Calculated properties

vdW-DF2 run on orthorhombic Ca2Zn3Ge in Pmc21, orthorhombic finished: density of states within about 0.4 eV of the Fermi level = 0.386 states/eV per atom
GGA-PBEsol run on monoclinic La4Sb3O4 in C2, monoclinic, neutral O vacancy defect (VO) (site 2 of 3), 33 atoms per supercell finished: density of states within about 0.4 eV of the Fermi level = 0.234 states/eV per atom
HSE run on tetragonal Ca2RuRh3Si4 in P-4m2, tetragonal finished: density of states within about 0.4 eV of the Fermi level = 0.278 states/eV per atom
HISS run on tetragonal Ba2MgAg2 in P4/mbm, tetragonal, Ca-on-Mg substitution (CaMg), 1/6 substitution finished: density of states within about 0.4 eV of the Fermi level = 0.607 states/eV per atom
HSE06+D3(BJ) run on trigonal TaSn3S8 in P-3m1, trigonal, neutral Sn vacancy defect (VSn) (site 2 of 2), 36 atoms per supercell finished: density of states within about 0.4 eV of the Fermi level = 0.378 states/eV per atom
r²SCAN+SOC run on rhombohedral La8SbP3Te4 in R-3m, rhombohedral, neutral P vacancy defect (VP), 32 atoms per supercell finished: density of states within about 0.4 eV of the Fermi level = 0.492 states/eV per atom
r²SCAN run on 6R-TaSe2 in R3m finished: density of states within about 0.4 eV of the Fermi level = 0.536 states/eV per atom
r²SCAN+D3(BJ)-ATM run on tetragonal TiNb4C4 in I4/m, tetragonal, O-on-C substitution (OC), 1/16 substitution finished: density of states within about 0.4 eV of the Fermi level = 0.413 states/eV per atom
r²SCAN+SOC run on tetragonal La2AuGa7 in P-4m2, tetragonal, Cu-on-Au substitution (CuAu), 1/4 substitution finished: density of states within about 0.4 eV of the Fermi level = 0.272 states/eV per atom
r²SCAN run on orthorhombic La2Ni2Au in Cmmm, orthorhombic finished: density of states within about 0.4 eV of the Fermi level = 0.755 states/eV per atom
HSE12 run on monoclinic Ti5Nb5Si6 in Cm, monoclinic, neutral Nb vacancy defect (VNb) (next to 6 Nb, 5 Si and 4 Ti), 48 atoms per supercell finished: density of states within about 0.4 eV of the Fermi level = 0.456 states/eV per atom
GGA-PBEsol run on In6GaTe4Se3 in Cm, neutral In vacancy (site 3 of 6), 42-atom cell finished: density of states within about 0.4 eV of the Fermi level = 0.364 states/eV per atom
GGA-PBEsol run on rhombohedral VRuTe3 in R-3, rhombohedral finished: density of states within about 0.4 eV of the Fermi level = 0.672 states/eV per atom, spin polarisation near the Fermi level = 42.21 %, shear modulus (Hill average) = 33.85 GPa, Young's modulus (Hill average) = 88.59 GPa, elastic constant C11 = 110.1 GPa, elastic constant C12 = 55.66 GPa
r²SCAN+rVV10 run on trigonal IrCoCu2Al6 in P3m1, trigonal, Mn-on-Ir substitution (MnIr), 1/4 substitution finished: density of states within about 0.4 eV of the Fermi level = 0.352 states/eV per atom
r²SCAN run on W2Ru3Co3 in P-6m2, neutral W vacancy (site 1 of 2), 24-atom cell finished: density of states within about 0.4 eV of the Fermi level = 0.927 states/eV per atom, spin polarisation near the Fermi level = -29.92 %, net spin moment of the cell = 13.85 μB, largest spin moment on one atom = 1.677 μB
optB88-vdW run on monoclinic Nb6CP2 in C2/m, monoclinic, neutral Nb vacancy defect (VNb) (15-fold site), 27 atoms per supercell finished: density of states within about 0.4 eV of the Fermi level = 0.463 states/eV per atom
GGA-PBEsol run on tetragonal BaRhPtIn2 in P4/nmm, tetragonal, neutral Rh vacancy defect (VRh), 30 atoms per supercell finished: density of states within about 0.4 eV of the Fermi level = 0.526 states/eV per atom
GAM run on tetragonal Ru2CoNi2Al5 in P4/mmm, tetragonal finished: density of states within about 0.4 eV of the Fermi level = 0.519 states/eV per atom, spin polarisation near the Fermi level = 2.86 %, largest spin moment on one atom = 0.625 μB
r²SCAN run on SrLa3Zn2 in P4/mmm, Al substituting for Zn, 1 in 8 finished: density of states within about 0.4 eV of the Fermi level = 1.059 states/eV per atom
r²SCAN run on trigonal Sn2GeSi9 in P3m1, trigonal, neutral Si vacancy defect (VSi) (site 3 of 9), 48 atoms per supercell finished: density of states within about 0.4 eV of the Fermi level = 0.163 states/eV per atom
r²SCAN run on Zr2CuTe4 in I41/amd finished: density of states within about 0.4 eV of the Fermi level = 0.466 states/eV per atom
GGA-PBEsol run on rhombohedral Sc4Ir2In in R-3m, rhombohedral, neutral In vacancy defect (VIn), 49 atoms per supercell finished: density of states within about 0.4 eV of the Fermi level = 0.675 states/eV per atom
GGA-PBEsol run on orthorhombic CaScNi2Al4 in Amm2, orthorhombic finished: density of states within about 0.4 eV of the Fermi level = 0.494 states/eV per atom
HSE run on Pt8ZnCd5Al2 in Amm2 finished: density of states within about 0.4 eV of the Fermi level = 0.204 states/eV per atom, energy of mixing from Pt4Zn3Al and Pt4Cd3Al in the I4/mmm structure = 27.10 meV/atom